crystal; symmetry; system; method; volume [Å³/atom]
SnSiGe2; P-4m2; -0.75% biaxial strain in the (001) plane; PET-OMat-S (machine-learned potential); 25.5